Simulation summary

| Crystal | Space group | Theory | Result |
|---|---|---|---|
| trigonal Ba3MgSi2O8 | P-3 | r²SCAN | distance to the next valence band 0.00 eV |
| monoclinic Ba2LaBiO6 | C2/m | r²SCAN | mean Bader charge (Ba) 1.59 e; mean Bader charge (La) 2.11 e; mean Bader charge (Bi) 2.57 e; mean Bader charge (O) -1.31 e |
| orthorhombic La3ZnGe2 | Pnma | r²SCAN | electrons per atom (filled shells, La 5d) 2.2; band centre from the Fermi level (filled shells, La 5d) -1.62 eV; electrons per atom (filled shells, La 4f) 0.1; band centre from the Fermi level (filled shells, La 4f) -1.22 eV; electrons per atom (filled shells, Zn 3d) 9.9; band centre from the Fermi level (filled shells, Zn 3d) -7.35 eV |
| tetragonal TiZnSb | P4/nmm | r²SCAN | electrons per atom (filled shells, Sb 5p) 4.1; band centre from the Fermi level (filled shells, Sb 5p) -3.23 eV |